Computed values

compound  system  functional  remark  0/-1 thermodynamic transition level with respect to the VBM of bixbyite In₂O₃ [eV]
interstitial H near the interface of amorphous Al2O3 on bixbyite In2O3(001)  2.3 Å into the bixbyite In2O3 from interface 1, bonded to 1 O at charge +1, bonded to 2 In at charge -1  TASK  one site in one model; a metastable level in HSE06; its depth differs with its charge; the same calculation in HSE06 missed its lab check  0.82